Computed values

| crystal | symmetry | case | functional | remark | result |
|---|---|---|---|---|---|
| SrCaPdGa | #38 | (0 1 0) face, 10.9 Å film | r²SCAN | - | mean density of states in a window of roughly ±0.2 eV centred on EF 0.626 states/eV per atom |
| ordered Sr₁.₅Ca₀.₅Zn | #123 | - | vdW-DF3-opt1 | - | mean density of states in a window of roughly ±0.2 eV centred on EF 0.857 states/eV per atom |
| La₂CoSi | #160 | (11-20) face, 4.0 Å film | HSE06 | - | mean density of states in a window of roughly ±0.2 eV centred on EF 0.536 states/eV per atom |
| HfTi₂C₃ | #139 | (1 1 0) face, 13.3 Å film | r²SCAN+SOC | - | mean density of states in a window of roughly ±0.2 eV centred on EF 0.137 states/eV per atom |
| RhAl2 | P-62m | (10-10) surface, 18.4 Å film | MVS | - | mean density of states in a window of roughly ±0.2 eV centred on EF 0.330 states/eV per atom |
| ZrCo2Ni4 | I4/mmm | (101) surface, 11.0 Å film | HISS | - | mean density of states in a window of roughly ±0.2 eV centred on EF 0.339 states/eV per atom; spin polarisation of the electronic states near the Fermi level -3.05 %; maximum atom-resolved spin moment 2.217 μ_B |
| ordered In₀.₅Ga₀.₅As | #166 | (11-20) face, 7.7 Å film | HSE06 | - | mean density of states in a window of roughly ±0.2 eV centred on EF 0.179 states/eV per atom |
| CrIrGa₂ | #225 | (1 1 0) face, 10.7 Å film | PBEsol | - | mean density of states in a window of roughly ±0.2 eV centred on EF 0.433 states/eV per atom; spin polarisation of the electronic states near the Fermi level -5.09 %; maximum atom-resolved spin moment 3.153 μ_B |
| SrPtAuAl₅ | #44 | (1 0 0) face, 6.2 Å film | HSE06 | doubtful | mean density of states in a window of roughly ±0.2 eV centred on EF 0.311 states/eV per atom |
| Y₃ScIr₄ | #123 | (1 1 0) face, 9.3 Å film | HSE06 | - | mean density of states in a window of roughly ±0.2 eV centred on EF 0.543 states/eV per atom |
| Mg₄Pt₃ | #166 | (0001) face, 21.2 Å film | HSE06 | doubtful | mean density of states in a window of roughly ±0.2 eV centred on EF 0.298 states/eV per atom |
| Co | - | (0001) film, about 10 Å thick, with Rh for the outermost Co | PBEsol | doubtful | mean density of states in a window of roughly ±0.2 eV centred on EF 1.333 states/eV per atom |
| Ba₂CaNbO₆ | #12 | - | EV93 | - | mean density of states in a window of roughly ±0.2 eV centred on EF 1.017 states/eV per atom |
| Au₄Ag₅In | - | (100) slab, about 7 Å thick (on the ordered crystal's own axes), with Cu for the outermost Ag | PBEsol | doubtful | mean density of states in a window of roughly ±0.2 eV centred on EF 0.304 states/eV per atom |
| Y₃PdCu₂ | #123 | (1 1 0) face, 7.3 Å film | HISS | - | mean density of states in a window of roughly ±0.2 eV centred on EF 0.661 states/eV per atom |
| Ra₂Sn | #225 | (1 1 1) face, 19.6 Å film | LDA+SOC | - | mean density of states in a window of roughly ±0.2 eV centred on EF 0.517 states/eV per atom |